DFT (r2SCAN) gives Mg2Zr3Au3 (P6_3/mcm) a modulus of the zirconium nuclear quadrupole coupling e²Qq/h of 18.7 MHz and a highest nuclear quadrupole resonance frequency of zirconium of 5.53 MHz.

DFT (r2SCAN) predicts that ScZrSeS (R3m) has a modulus of the sulfur nuclear quadrupole coupling e²Qq/h of 1.45 MHz and a highest nuclear quadrupole resonance frequency of sulfur of 0.727 MHz.

DFT (r2SCAN) predicts that Sc2NiPd (P4/mmm) has a modulus of the nickel nuclear quadrupole coupling e²Qq/h of 2.81 MHz, a highest nuclear quadrupole resonance frequency of nickel of 1.40 MHz, a V_zz(Pd) of -1.51 ×10²¹ V/m², a palladium electric field gradient (EFG) asymmetry parameter of 0.00, a modulus of the palladium nuclear quadrupole coupling e²Qq/h of 24.1 MHz and a highest nuclear quadrupole resonance frequency of palladium of 7.23 MHz.

DFT (r2SCAN) predicts that Ba2SrHf2O7 (I4/mmm) has a modulus of the strontium nuclear quadrupole coupling e²Qq/h of 4.15 MHz, a highest nuclear quadrupole resonance frequency of strontium of 0.692 MHz, a V_zz(Hf) of -3.13 ×10²¹ V/m², a hafnium electric field gradient (EFG) asymmetry parameter of 0.00, a modulus of the hafnium nuclear quadrupole coupling e²Qq/h of 255 MHz and a highest nuclear quadrupole resonance frequency of hafnium of 54.6 MHz.